formula	case	method	remark	result
SiH2Cl2 adsorbed on GaN(10-10) with one OH on each top Ga and one H on each top N	undissociated, 1.01 molecules/nm²	r2SCAN+rVV10 in VASP	not checked against measurements; at best metastable, as a reacted form is lower in r2SCAN+rVV10	E_ads (negative for stable adsorption) -0.86 eV
CH2NH on Al/Cu-terminated θ-CuAl2(101)	-	RPBE//rev-vdW-DF2	the same calculation in rev-vdW-DF2 missed its lab check	adsorption energy (negative values indicate binding) -0.96 eV; formation energy relative to CH4(g), NH3(g) and H2(g) 1.50 eV
SiH2Cl2* on TaSi2(10-12) (Si-terminated) with 9.2 Cl per nm² pre-adsorbed	A = 1.53 nm²	RPBE//rev-vdW-DF2	the same calculation in rev-vdW-DF2 missed its lab check on clean surfaces; the surface itself rearranges; the layer rearranges into a lower form than its reference; it may split as it lands; may include a further rebuilding of the surface; the layer is metastable	adsorption energy (negative values indicate binding) 0.18 eV
adsorbed SiCl4 on the Si-terminated (111) surface of NiSi2 at a preadsorbed Si coverage of 15.6 atoms nm⁻²	A = 1.15 nm²	RPBE//rev-vdW-DF2	the same calculation in rev-vdW-DF2 missed its lab check on clean surfaces	adsorption energy (negative values indicate binding) 0.24 eV; change in adsorption energy relative to the clean surface (positive = weaker binding) 0.01 eV
N2O(ads) on Ru(0001) at a preadsorbed 1,5-COD coverage of 1.3 nm⁻²	1.59 nm² cell, cod: 1,5-cyclooctadiene	rev-vdW-DF2	this method missed its lab check on clean surfaces	adsorption energy (negative values indicate binding) -1.43 eV
SiH3CH3 adsorbed on Si-terminated IrSi(011) (axes b < a < c) precovered with 2.5 CH2CHCH2 per nm²	A = 1.57 nm²	RPBE//rev-vdW-DF2	the same calculation in rev-vdW-DF2 missed its lab check on clean surfaces	adsorption energy (negative values indicate binding) 0.18 eV
Ti(C6H6)2* on Si-terminated C54-TiSi2(111) precovered by H* at 13.2 nm⁻²	A = 1.82 nm²	optB88-vdW//rev-vdW-DF2	the same calculation in rev-vdW-DF2 missed its lab check on clean surfaces; the surface itself rearranges; the layer rearranges into a lower form than its reference; the layer has a lower arrangement that the search missed; the search may have missed a lower arrangement of the layer; may include a further rebuilding of the surface	adsorption energy (negative values indicate binding) -0.94 eV
NH2 adsorbed on Si(111), with one F on each top Si atom	coverage 0.87 per nm², intact	RPBE-D3//r2SCAN+rVV10	not checked against measurements; an idealized termination	E_ads (negative for stable adsorption) -1.60 eV